Computed values

## CaMg3 (space group P63/mmc)
r2SCAN results
real relative permittivity (n² − k²) at 633 nm: -17
ε″(633 nm): 7.9

## Pd12GeBi3 (space group P4/mmm)
r2SCAN results
real relative permittivity (n² − k²) at 633 nm: -5.8
ε″(633 nm): 39

## MgAgIn2 (space group R-3m)
r2SCAN results
real relative permittivity (n² − k²) at 633 nm: -25
ε″(633 nm): 20

## Ba2NiZn4 (space group I4/mmm)
r2SCAN results
real relative permittivity (n² − k²) at 633 nm: 3.5
ε″(633 nm): 11

## Ca2AgAl (space group P4/mmm)
r2SCAN results
real relative permittivity (n² − k²) at 633 nm: -6.6
ε″(633 nm): 7.7

## Cu3Si (space group C2/m)
r2SCAN results
real relative permittivity (n² − k²) at 633 nm: -9.3
ε″(633 nm): 19

## CaPt4In (space group F-43m)
r2SCAN results
real relative permittivity (n² − k²) at 633 nm: 4.4
ε″(633 nm): 29

## ScAuSi (space group P-62m)
r2SCAN results
real relative permittivity (n² − k²) at 633 nm: 8.7
ε″(633 nm): 19

## Zr4AuC2Sb (space group P-6m2)
r2SCAN results
real relative permittivity (n² − k²) at 633 nm: -2.1
ε″(633 nm): 16

## Mg2TiSn (space group P4/mmm)
r2SCAN results
real relative permittivity (n² − k²) at 633 nm: 4.6
ε″(633 nm): 23

## YHf (space group P-6m2)
r2SCAN results
real relative permittivity (n² − k²) at 633 nm: 3.6
ε″(633 nm): 26

## ScAl2 (space group P63/mmc)
r2SCAN results
real relative permittivity (n² − k²) at 633 nm: -0.49
ε″(633 nm): 28

## ordered La3SbSe1.5S0.5 (space group C2/m)
r2SCAN+rVV10 results
real relative permittivity (n² − k²) at 633 nm: 4.9
ε″(633 nm): 3.5

## NiCo3Te8 (space group R-3m)
r2SCAN+rVV10 results
real relative permittivity (n² − k²) at 633 nm: 2.0
ε″(633 nm): 17

## SrPd3Ga5 (space group Cmcm)
r2SCAN results
real relative permittivity (n² − k²) at 633 nm: -9.1
ε″(633 nm): 15

## Zr4InBi2 (space group I-42d)
r2SCAN results
real relative permittivity (n² − k²) at 633 nm: 1.9
ε″(633 nm): 16